Calculated properties

| crystal | space group | case | functional | remark | result |
|---|---|---|---|---|---|
| Al3Ga2P2Sb3 | R3m, rhombohedral | external pressure of 1.5 GPa | HSE12s | - | computed energy band gap 1.05 eV |
| AlInSc2N4 | R-3m, rhombohedral | - | mBJ | - | me* 0.66 mₑ |
| AuIrTa | Imm2, orthorhombic | - | DFT-r2SCAN | - | cell volume per atom 16.2 Å³ per atom |
| potassium diiodoaurate(I) | C2/m, monoclinic | - | DFT-r2SCAN | - | cell volume per atom 42.9 Å³ per atom |
| PdPtH6 | R-3 | -1.6% biaxial strain in the (10-10) plane | SevenNet-l3i5 (machine-learned potential) | - | lowest optical-branch frequency at the BZ center (negative for an imaginary mode) -438.4 cm-1 |
| CuIr2Mg6 | P-3m1, trigonal | - | PET-OMAD-S (machine-learned potential) | - | elastic stiffness c44 23.48 GPa; Poisson's ratio (Voigt–Reuss–Hill average) 0.327; longitudinal sound velocity vl (polycrystalline) 4.392 km s⁻¹; transverse sound velocity vt of the polycrystalline aggregate 2.228 km s⁻¹; elastic Debye temperature θD 292.8 K |
| Cd2Ge2AsP3 | C2 | +2% uniaxial strain along [100] | DFT-HSE06 | without LO-TO splitting | highest optical phonon frequency at Γ 376 cm-1 |
| HgCd3S3Se | Amm2, orthorhombic | - | MS0 | - | computed energy band gap 0.76 eV |